Zn$_4$N$_2$BrCl (space group I$\bar{4}$2m) | r²SCAN | atomic volume 16.7 Å^3/atom
ZnNi9O10 (space group P-1) | HSE | theoretical band gap 4.13 eV
Pd$_3$SnGe$_2$ (space group Pnma) | r²SCAN | E$_{form}$ -0.44 eV/atom
ZnAl$_2$SiO$_6$ (space group R3) | r2SCAN+U | shear modulus G 137 GPa | elastic modulus (E) 348 GPa
Li$_2$ThN$_2$ (space group P$\bar{3}$m1) | r2SCAN+D4 | shear modulus G 66 GPa | elastic modulus (E) 167 GPa
RbKNa$_2$Bi$_2$Si$_2$O$_7$(CO$_3$)$_2$ (space group P1) | r2SCAN+rVV10 | conduction-band effective mass 1.08 m_e
CaRe$_2$O$_8$ (space group P$\bar{3}$m1) | r2SCAN+rVV10 | ρ$_{calc}$ 5.29 g/cm^3 | formation energy with respect to competing phases -132 meV/atom | energy of cohesion 5.89 eV/atom; vs measured: CaRe2O8 (phase not stated): density = 4.94 g/cm³
Ag$_4$TeO$_5$ (space group C2/c) | HSE | theoretical min. direct gap 0.94 eV